| Compound | Symmetry | System | Theory | Remark | Result |
|---|---|---|---|---|---|
| trigonal Co₂Pt₇ | No. 162 | - | OFR2 | - | volume 14.3 Å³/atom |
| Ti2WMoS8 | Pmm2 | - | SCAN | doubtful | extinction coefficient at 589 nm 0.719 |
| hexagonal FeCo₄Pt | No. 191 | - | rVV10 | - | volume 12.3 Å³/atom |
| SnTi3S8 | R-3m | - | rev-vdW-DF2 | - | density of states within about 0.4 eV of the Fermi level 0.199 states/eV per atom |
| orthorhombic AgCNSe | No. 58 | +1.2% biaxial strain in the (010) plane | r²SCAN | - | lattice constant a 7.356 Å; lattice constant b 11.25 Å; lattice constant c 4.385 Å; density 3.897 g/cm³; mean distance to the nearest neighbour 1.586 Å; shortest distance from N to its first shell of neighbours 1.169 Å |
| tetragonal SrSc₂TiO₆ | No. 123 | on the lattice of SrSc2HfO6 | HSEsol | - | theoretical smallest direct gap 1.137 eV |
| orthorhombic V₆Cr₅In | No. 71 | - | GGA-PBEsol | without LO-TO splitting | top optical phonon 335 cm-1 |
| triclinic InGaB₂P₄ | No. 1 | - | TM | doubtful: it includes the strain energy of another functional's geometry | energy relative to the Amm2 order -7.828 meV/atom |
| orthorhombic ordered Ta₀.₅Nb₀.₅Mo | No. 47 | -3% biaxial strain in the (010) plane | HSE06 | - | volume 16.1 Å³/atom |
| TaZr4W5 | P4/mmm | - | PET-MAD-S 1.6 (machine-learned potential) | - | elastic constant C44 36.60 GPa; Poisson's ratio (Hill average) 0.402; longitudinal speed of sound in a polycrystal 3.639 km/s; transverse speed of sound in a polycrystal 1.475 km/s; elastic Debye temperature 188.5 K |
| tetragonal K₅CuO₂Te | No. 123 | - | r²SCAN | - | elastic constant C33 50.86 GPa; elastic constant C44 8.03 GPa; Poisson's ratio (Hill average) 0.302; longitudinal speed of sound in a polycrystal 3.893 km/s; transverse speed of sound in a polycrystal 2.073 km/s; elastic Debye temperature 225.1 K |
| monoclinic InAl₂BN₄ | No. 10 | - | r2SCAN0 | - | theoretical smallest direct gap 3.718 eV |
| cubic Fe₁₃Ge₃ | No. 221 | +3% uniaxial strain along [111] | HSE06 | - | density of states within about 0.4 eV of the Fermi level 0.303 states/eV per atom; spin polarisation near the Fermi level -24.02 %; largest spin moment on one atom 3.150 μB |
| trigonal VSn₂PtSe₈ | No. 164 | - | r2SCAN+rVV10 | - | net moment 0.09 μB/atom |
| CO2 | Pbcn | - | rMS-RPBEl | - | mean electron mass 0.75 m_e |
| trigonal HfZrVSe₆ | No. 156 | - | PET-OMat-S (machine-learned potential) | - | shear modulus (Hill average) 4.31 GPa; Young's modulus (Hill average) 12.11 GPa; elastic constant C11 47.35 GPa; elastic constant C12 41.60 GPa; elastic constant C13 12.02 GPa; elastic constant C33 16.39 GPa |